Simulation summary

crystal	system	functional	remark	reaction energy at infinite separation of the adsorbed species [eV]
formation of 2 NH₂* from N₂H₄* on Ir(111) with acac preadsorbed at an areal density of 3.1 nm⁻²	1.61 nm² cell, acac: acetylacetonate	optB88-vdW//rev-vdW-DF2	not checked against measurements; the layer rearranges into a higher form than its reference, and a lower one may exist; the layer rearranges into a lower form than its reference; the layer has a lower arrangement that the search missed; the search may have missed a lower arrangement of the layer	0.03